First-principles data

compound	space group	system	functional	remark	net magnetic moment μ [Bohr magnetons per atom]
Fe2Pd8Ag	C2/m	(100) surface, 6.6 Å film	HSE12	-	0.89
orthorhombic iron cobalt nickel germanide Fe₃CoNi₂Ge₃	Amm2, no. 38	-	r2SCAN meta-GGA	-	0.91
cubic intermetallic RhCoZnSn	F4̄3m, no. 216	-	DFT-LDA	-	0.00
TbAl2Ge2	P-3m1	(11-20) surface, 4.2 Å film	DFT (PBEsol)	-	1.14
tetragonal intermetallic VCr₂ (001) surface	I4/mmm, no. 139	film 12.9 angstroms in thickness	DFT (PBEsol)	-	0.42
intermetallic MnCoPtGa	-	slab cut parallel to the (110) plane, approx. thickness 8 Å, Ni instead of the outermost Co	SOGGA	-	1.14
MnFe3Co	Imm2	(100) surface, 6.0 Å film	r2SCAN meta-GGA	-	2.74
rhombohedral cobalt osmium fluoride CoOsF₆ (112̄0) surface	R3̄, no. 148	film 13.0 angstroms in thickness	r2SCAN meta-GGA	-	0.72
tetragonal intermetallic CoPtNi₂ (100) surface	I4̄m2, no. 119	film 5.4 angstroms in thickness	r2SCAN meta-GGA	-	1.06
orthorhombic manganese iron germanide Mn₃Fe₂Ge₃	Fmmm, no. 69	-	optB86b-vdW+SOC	-	0.39
orthorhombic intermetallic Co₇Cu₃	Amm2, no. 38	-	DFT (PBEsol)	-	1.09
tetragonal intermetallic Ir₄Co₅ (110) surface	I4/mmm, no. 139	film 11.0 angstroms in thickness	r2SCAN meta-GGA	-	1.28
hexagonal CsMnBr₃ (caesium manganese bromide)	P6₃/mmc, no. 194	-	WC	not the ground state	1.00
cubic intermetallic TiRuFeAl	F4̄3m, no. 216	-	r2SCAN meta-GGA	-	0.23
monoclinic yttrium nickel fluoride YNiF₅ (100) surface	C2/c, no. 15	film 8.1 angstroms in thickness	r2SCAN meta-GGA	not the ground state	0.29
RuAgCu2	-	(11-20) film, about 8 Å thick, with Mg for the outermost Ag	HSE06 hybrid DFT	-	0.34
tetragonal intermetallic CoPdNi₂ (100) surface	I4̄m2, no. 119	film 5.4 angstroms in thickness	HISS	doubtful: the cells may be in different spin or electronic states, so their differences needn't come from the stated change	1.01
monoclinic strontium manganese zirconium nitride SrMnZrN₃ (110) surface	P2₁/m, no. 11	film 9.0 angstroms in thickness	DFT (PBEsol)	-	0.17
IrCoCuAl	-	(110) film, about 8 Å thick, with Ru for the outermost Al	DFT (PBEsol)	-	0.45
FeIrMnAl	F-43m	-	DFT (PBEsol)	-	1.45
tetragonal intermetallic Hf₅Co₄Zn (110) surface	P4/mmm, no. 123	film 8.9 angstroms in thickness	HISS	-	0.24
orthorhombic rubidium titanium fluoride Rb₂TiF₅	Immm, no. 71	-	PBEsol+SOC	-	0.12
cubic cesium indium chromium chloride Cs₂InCrCl₆	Fm3̄m, no. 225	-	HSE06 hybrid DFT	not the ground state	0.30
CaMnF6	Fm-3m	-	DFT (PBEsol)	-	0.38
rhombohedral lanthanum ruthenium aluminum oxide La₂RuAlO₆ (112̄0) surface	R3̄, no. 148	film 8.3 angstroms in thickness	HSE06 hybrid DFT	-	0.10
orthorhombic intermetallic AlCoNiAg	Pmmm, no. 47	-	DFT (PBEsol)	-	0.23
intermetallic Mn₃Sn₂	-	slab cut parallel to the (101̄1) plane, thickness ≈ 9 Å	DFT (PBEsol)	not the ground state; doubtful	0.14
tetragonal intermetallic Hf₄CoAg	P4/mmm, no. 123	-	DFT (PBEsol)	-	0.07
rhombohedral silver ruthenium bromide Ag₂RuBr₆	R3̄, no. 148	ultrathin sheet, layer number N = 1	r2SCAN+D3(BJ)	-	0.22
triclinic copper tantalum niobium oxide Cu₃TaNbO₈	P1, no. 1	-	DFT (PBEsol)	not the ground state	0.21
cubic intermetallic GdPd₂In (110) surface	Fm3̄m, no. 225	film 4.8 angstroms in thickness	HISS	-	1.80
tetragonal GdCo₂B₂C	I4/mmm, no. 139	-	r2SCAN meta-GGA	-	1.21